At the PET-OMAD-S (machine-learned potential) level, ScGa2AlN4 (space group Cmmm) shows an arithmetic mean of the Voigt and Reuss shear moduli of 138.5 GPa, an isotropic Young's modulus in the Voigt–Reuss–Hill (VRH) scheme of 342.9 GPa, a Poisson's ratio (Voigt–Reuss–Hill average) of 0.238, a polycrystalline P-wave velocity of 8.348 km/s, an aggregate shear-wave velocity V_S of 4.895 km/s and an elastic-constant Debye temperature T_D of 760.1 K. At the PBEsol level, trigonal Na2PdC2 (sodium palladium carbide) (space group P-3m1) (+2% (0001) biaxial strain) shows an electron effective mass of 0.21 m_e. At the PBEsol level, monoclinic SnGe4SSe4 (space group C2/m) shows a V/N of 21.9 Å3/atom. At the PBE level, IrCo5 (space group Amm2) (at 1.5 GPa) shows a spin polarization near the Fermi level of -26.27 % and a maximum spin magnetic moment on a single atom of 1.761 Bohr magnetons. At the PBE level, FeCo (space group Pm-3m) (on the lattice of BeCo) shows a N(E) within ~0.2 eV of E_F of 1.036 states/eV per atom, an average Fermi velocity of 3.280 10⁵ m/s, a spin polarization near the Fermi level of -35.26 %, an arithmetic mean of the Voigt and Reuss shear moduli of 156.3 GPa, an isotropic Young's modulus in the Voigt–Reuss–Hill (VRH) scheme of 426.5 GPa and a C11 of 613.1 GPa. At the PBE level, tetragonal SnCdSSe (space group P4/mmm) shows an elastic-constant Debye temperature T_D of 244.9 K. At the PBEsol level, a 2D slab of ZrHfP2F2 (remark: doubtful) shows a CBM depth below vacuum of 5.04 eV. According to LDA, cubic MoCrSe6 (molybdenum chromium selenide) (space group Fm-3m) (at the lattice parameters of MoCrS6) has a magnetic moment per atom of 0.14 μB/atom. According to PBEsol, orthorhombic InGa2Al2Sb5 (indium gallium aluminum antimonide) (space group Imm2) has a V/N of 30.0 Å3/atom. According to PBE+U, Ca2NdFe3O7 (space group Pmm2) (remark: 4f levels left out) has a computed E_g sampled on the k-grid (possibly larger than the full-zone gap, set to 0 when less than 0.1 eV) of 0.00 eV. At the PET-OMat-S+D3(BJ) (machine-learned potential) level, orthorhombic Cd2Hg2SeSTe2 (space group Pmm2) (+1% (001) biaxial strain, out-of-plane dimension fixed) shows a strain energy per atom of 1.834 meV atom⁻¹ and a mean in-plane stress σ_∥ (positive = tensile) of 0.922 GPa. According to PBEsol, Hf3SnO8 (space group Immm) has a V/N of 12.3 Å3/atom.